GGA-PBEsol run on Re diffusion along the coincidence interface of Ir(111) with Ti-terminated TiN(111), matched at 16:13 surface cells, rotated by 13.9°, TiN strained by 0.8% and 0.8% (remark: the same calculation in r2SCAN missed its lab check; an idealized interface; metastable, as the host can rebuild around the defect; not relaxed in its magnetic state) finished: energy of the pair of substitutional Re and a vacancy on Ir sites above the most stable state of Re there = 1.38 eV